Computed values

Calculations on Rb2LuIO6 [Fm-3m] with r²SCAN yield a volume of 14.0 Å³ per atom. With HSE, we obtain for ZnTaO2N [Cc] a volume of 11.2 Å³ per atom. With r²SCAN, we obtain for MnAs [P4/nmm] a density of 4.95 g/cm³, a cohesive energy of 3.23 eV/atom and a states at Fermi level of 0.193 per eV per atom. Experiment gives MnAs (P63/mmc) a density of 6.17 g/cm³ (powder, 293 K). Calculations on Na2TiO2S [C2/c] with r²SCAN yield a net magnetic moment of 0.00 μB per atom. With r²SCAN, we obtain for LaB6 [Pm-3m] a density of 4.72 g/cm³, a cohesive energy of 6.50 eV/atom and a states at Fermi level of 0.11 per eV per atom. Experiment gives LaB6 (Pm-3m) a density of 4.76 g/cm³ and a cohesive energy of 6.249 eV per atom (atomisation enthalpy at 298 K, laser-induced fluorescence). With r²SCAN, we obtain for CsCuZnS2 [Cmme] a density of 4.36 g/cm³, an energy above competing phases of 9 meV/atom and a cohesive energy of 3.34 eV/atom. Experiment gives CsCuZnS2 (phase not stated) a density of 4.78 g/cm³ (calculated from X-ray cell). With r²SCAN, we obtain for A-site-ordered perovskite LaCu3Ru4O12 a volume of 10.4 Å³ per atom. With r²SCANh, we obtain for KLi2As [R-3m] a calculated least direct gap of 1.30 eV, a density of 2.25 g/cm³ and an energy above competing phases of 5 meV/atom. With r²SCAN+rVV10, we obtain for ordered MnSe0.4S0.6 [C2] a volume of 22.3 Å³ per atom. With GGA-PBE, we obtain for SrP2N4 [P6_322] a calculated least direct gap of 3.24 eV. Calculations on CsZn4P3 [P4/mmm] with GGA-PBE yield a net magnetic moment of 0.00 μB per atom. With r²SCAN+rVV10, we obtain for CsInO2 [R-3m] a density of 6.94 g/cm³, an energy above competing phases of 23 meV/atom and a cohesive energy of 4.00 eV/atom. With r²SCAN+U, we obtain for LiNiF4 [P2_1/c] a density of 3.87 g/cm³ and an energy above competing phases of -3 meV/atom. With the learned potential PET-MAD, at its own relaxed structure and not DFT's, we obtain for ordered Cs0.2K0.8Cl [C2/m] a volume, as a learned potential alone relaxes it of 33.72 Å³ per atom, a formation energy, as a learned potential alone relaxes it of -2.240 eV per atom and an energy above rivals, as a learned potential alone relaxes it of 19 meV per atom. With HSE, we obtain for AcAlF6 [R-3m] a calculated band gap of 9.95 eV. Calculations on Li4Ca2O(BO3)2 [C2/m] with r²SCAN yield a calculated band gap of 5.12 eV.